Calculated properties

Mg2GaPN4 in Pmn21, N vacancy, site 4b at 0.22 0.81 0.09 / r2SCAN with HSE06 band edges (remark: further charges may be stable) / (0/1-) thermodynamic transition level above the valence band edge: 2.94 eV / (0/1-) thermodynamic transition level below the conduction band edge: 1.11 eV
Mg<sub>2</sub>OS in Pmmn, (001) slab, terminated by MgS over O, from the bulk band edges / DFT-HSE06 / ionization potential (IP): 5.9 eV
Li2ZnSnSe4 in Pc, Li vacancy, site 2a at 0.25 0.34 0.76 / r2SCAN with HSE06 band edges (remark: further charges may be stable) / ZPL position for electron capture by a center of charge 0: 1.85 eV / reorganization energy for electron capture by the q = 0 defect: 0.35 eV / mean phonon energy ħω for electron capture at q = 0: 22 meV / Huang–Rhys factor (lower bound) for electron capture in the 0 charge state: 15.9 / classical barrier for nonradiative electron capture in the 0 charge state: 1.58 eV / PL band maximum ħω_max for radiative capture of a CBM electron in charge state 0: 1.49 eV
MgCdSn<sub>2</sub>As<sub>4</sub> in I-4, Al-for-Mg substitution / DFT-HSE06 (remark: further charges may be stable) / (1+/0) thermodynamic transition level above the valence band edge: 0.84 eV / (1+/0) thermodynamic transition level below the conduction band edge: 0.00 eV
CsAs<sub>2</sub>Se<sub>3</sub> in Pnma, As vacancy defect, Wyckoff site 4c, atomic coordinates 0.49, 0.25, 0.78 / r2SCAN+rVV10 with HSE06 band edges / full width at half maximum of the emission band at 300 K for hole capture at charge -3: 0.39 eV
Ag<sub>2</sub>CdSiTe<sub>2</sub>Se<sub>2</sub> in C2, Se vacancy defect / DD-RSH-CAM / (2+/0) thermodynamic transition level above the valence band edge: 0.20 eV / (2+/0) thermodynamic transition level below the conduction band edge: 1.40 eV / (0/1-) thermodynamic transition level above the valence band edge: 1.40 eV / (0/1-) thermodynamic transition level below the conduction band edge: 0.20 eV
rhombohedral beta-CuSCN, P-for-S substitution, chemical potential limit: equilibrium with host decomposition phases / r2SCAN with HSE06 band edges / formation energy E<sub>f</sub> of the defect with charge +1 for a Fermi level at the top of the valence band: 2.43 eV / formation energy E<sub>f</sub> of the defect with charge 0 for a Fermi level at the top of the valence band: 1.46 eV / formation energy E<sub>f</sub> of the defect with charge -1 for a Fermi level at the top of the valence band: 2.62 eV
ScMn<sub>2</sub>Ga<sub>5</sub> in I4/mmm, (103) slab, terminated by a half layer of Ga over a half layer of Sc, a half layer of Ga and Mn / DFT-r2SCAN / sphere-integrated magnetic moment of the topmost manganese atoms: 3.94 Bohr magnetons